Calculated properties

ordered NiSb₁.₅As₀.₅ [Pm, no. 6]
functional: r2SCAN
mean interband ε2 from 800 to 2500 nm: 27

CrIrO₄ [Cmmm, no. 65]
functional: r2SCAN+U
mean interband ε2 from 800 to 2500 nm: 11

Pt8Zn2Ga [C2/m]
functional: r2SCAN
mean interband ε2 from 800 to 2500 nm: 55

Ag3Au8Zn2 [Cmmm]
functional: r2SCAN
mean interband ε2 from 800 to 2500 nm: 42

Zr₄NbAl₃ [P4/mmm, no. 123]
functional: r2SCAN
mean interband ε2 from 800 to 2500 nm: 39

CuAgAuAl [F4̄3m, no. 216]
functional: r2SCAN
mean interband ε2 from 800 to 2500 nm: 8.1

Ba3Pt8Ga [R3m]
functional: r2SCAN
mean interband ε2 from 800 to 2500 nm: 23

Nb₇Fe₃B₈ [P6/mmm, no. 191]
functional: r2SCAN
mean interband ε2 from 800 to 2500 nm: 43